When the Li adatom defect in free-standing monolayer MoTe$_{2}$ (2H phase) is calculated with HSE06 hybrid DFT (remark: the defect holds the carrier little better than the perfect sheet does; such values missed their lab check), the transition level above valence band (0/-1) is 1.62 eV, the transition level below conduction band (0/-1) is -0.05 eV and the transition level relative to the vacuum level (0/-1) is -3.60 eV.
We ran DD-RSH-CAM on Nb on W's site in 2H-WS2 in P63/mmc (remark: may be too deep; less sure for a partly filled d or f shell; this method missed its lab check) and found that its transition level above valence band (0/-1) is 0.16 eV and its transition level below conduction band (0/-1) is 1.46 eV.
We ran HSE06 hybrid DFT on selenium at the oxygen position (Se$_{\mathrm{O}}$) in alpha-alumina (total magnetization (μB): 1 for q = +1, 0 for q = 0) (remark: one charge is never the lowest (negative U)) and found that its transition level above valence band (+1/0) is 2.35 eV and its transition level below conduction band (+1/0) is 5.77 eV.
We ran r2SCAN with HSE06 band edges on hydrogen at an interstitial site (H$_{\mathrm{i}}$) in gallium arsenide (GaAs) (remark: spin-orbit coupling matters here, and is left out) and found that its transition level above valence band (+1/-1) is 0.86 eV and its transition level below conduction band (+1/-1) is 0.50 eV.
When Ge on Si's site next to a vacancy of N in β-Si3N4 in P63/m (on the N site with 3 Si neighbours at a mean 1.74 Å, net spin 1 μB at charge -2 and 0 μB at charge -3, in a metastable form at charge -3) is calculated with HISS (remark: this method missed its lab check), the transition level above valence band (-2/-3) is 5.48 eV and the transition level below conduction band (-2/-3) is 1.14 eV.
We ran HSE06 on r2SCAN geometries on an interstitial Mo atom in organosilicate glass (SiCOH) with 25% CH$_{2}$ bridges (ensemble mean over amorphous models, lowest-energy site in each) (remark: not checked against measurements; the glass is a bond-switching model) and found that its transition level above valence band (+2/+1) is 1.90 eV and its transition level above valence band (+1/0) is 3.46 eV.
We ran HSE06 hybrid DFT on 4% biaxially tensile-strained free-standing ML 2H-WSe$_{2}$ containing one N_Se defect (remark: a charge is only barely stable; such values missed their lab check) and found that its transition level above valence band (+1/0) is 0.03 eV, its transition level below conduction band (+1/0) is 1.46 eV and its transition level relative to the vacuum level (+1/0) is -5.56 eV.
When interstitial Cl in CuAu-ordered GaAlAs2 in P-4m2 (an ordered alloy) is calculated with DD-RSH-CAM (remark: a lower state may be missing; this method missed its lab check), the transition level above valence band (+1/-1) is 1.01 eV and the transition level below conduction band (+1/-1) is 1.03 eV.
When gold at an interstitial site (Au$_{\mathrm{i}}$) in monoclinic hafnium oxide (minimum-energy configuration at every charge state) is calculated with HSE06 hybrid DFT (remark: a doubtful state; not checked against measurements), the transition level above valence band (+1/-1) is 3.83 eV, the pressure coefficient of the transition level's height above the valence band (+1/-1) is 1 meV/GPa and the pressure coefficient of the transition level's depth below the conduction band (+1/-1) is -1 meV/GPa.
When calcium at the silicon position (Ca$_{\mathrm{Si}}$) in ordered Ge$_{0.25}$Si$_{0.75}$ in P$\bar{4}$m2, No. 115 (ordered alloy, 2g site coordinated by 2 Si and 2 Ge, mean distance 2.38 Å) is calculated with G₀W₀@r2SCAN + r2SCAN relaxation energies (remark: a charge may not be stable; not converged with the cell's size; not checked against measurements), the transition level above valence band (-1/-2) is 0.92 eV.
We ran rev-vdW-DF2 on Cd on Sn's site in free-standing monolayer 1T-SnSe2 (remark: such values missed their lab check) and found that its transition level above valence band (0/-1) is 0.70 eV, its transition level below conduction band (0/-1) is 0.01 eV, its transition level relative to the vacuum level (0/-1) is -5.48 eV, its transition level above valence band (-1/-2) is 1.24 eV, its transition level below conduction band (-1/-2) is -0.52 eV and its transition level relative to the vacuum level (-1/-2) is -4.94 eV.
When F on C's site next to a vacancy of Si in 4H-SiC in P63mc (on the hexagonal site of Si and the quasi-cubic site of C, net spin 1 μB at charge -2 and 0 μB at charge -3, in a metastable form at charge -3) is calculated with HSE06 hybrid DFT, the transition level above valence band (-2/-3) is 2.86 eV and the transition level below conduction band (-2/-3) is 0.28 eV.
We ran r2SCAN meta-GGA on oxygen interstitial (O_i) in amorphous Ga-Zn oxide with Ga:Zn = 1:5 (at a site where it rests at charge 0 as a peroxide ion, with O bonded to Ga at 1.93 Å, Zn at 2.03 Å, Zn at 2.18 Å, and O bonded to Zn at 2.07 Å, Ga at 2.25 Å) (remark: a learned potential made the glass; not checked against measurements, and a related check on crystals missed; one site in one model) and found that its transition level above valence band (0/-2) is 0.27 eV.
When the Hf adatom defect in free-standing monolayer MoS$_{2}$ (2H phase) is calculated with rev-vdW-DF2 (remark: the same atoms are lower as another defect; such values missed their lab check), the transition level above valence band (0/-1) is 2.01 eV, the transition level below conduction band (0/-1) is -0.28 eV and the transition level relative to the vacuum level (0/-1) is -4.15 eV.
When the Se-adatom defect on free-standing monolayer SnSe in the puckered phase is calculated with rev-vdW-DF2 (remark: such values missed their lab check), the transition level above valence band (+2/0) is -0.31 eV, the transition level below conduction band (+2/0) is 1.32 eV, the transition level relative to the vacuum level (+2/0) is -4.84 eV, the transition level above valence band (0/-2) is 0.60 eV, the transition level below conduction band (0/-2) is 0.42 eV and the transition level relative to the vacuum level (0/-2) is -3.94 eV.
We ran r2SCAN+rVV10 on r2SCAN geometries on an extra Mo atom in fluorosilicate glass (SiOF) with 7% F (ensemble mean over amorphous models, lowest-energy site in each) (remark: not checked against measurements; the glass is a bond-switching model) and found that its transition level above valence band (+3/+2) is 0.14 eV, its transition level above valence band (+2/+1) is 2.21 eV and its transition level above valence band (+1/0) is 3.79 eV.